crystal & functional & adiabatic detrapping energy of the first captured electron [eV] & E$_{rel}$ (first electron) [eV] & correlation energy U of the defect center [eV] & binding energy E$_{bind}$ [eV] \\
\hline
three-coordinated O vacancy next to Sn and Sr dopants in HfO$_2$ (Δμ(O) = −3.9 eV) & r2SCAN (Freysoldt) & 1.58 & 1.57 & -0.442 & 2.80 \\